{"compound": "Ni4Al3Sn", "space_group": "Im-3m, cubic", "method": "r²SCAN", "Poisson's ratio (Hill average)": 0.317, "longitudinal speed of sound in a polycrystal [km/s]": 6.114, "transverse speed of sound in a polycrystal [km/s]": 3.163, "elastic Debye temperature [K]": 452.1}
{"compound": "cuprite (Cu2O)", "method": "LDA", "Poisson's ratio (Hill average)": 0.489, "longitudinal speed of sound in a polycrystal [km/s]": 4.844, "transverse speed of sound in a polycrystal [km/s]": 0.721, "elastic Debye temperature [K]": 106.5, "expt.": "Poisson's ratio 0.455 (Cu2O type, Hill average from single-crystal elastic constants, ultrasonic pulse), longitudinal speed of sound 4.5 km/s (single crystal), Debye temperature 188 K"}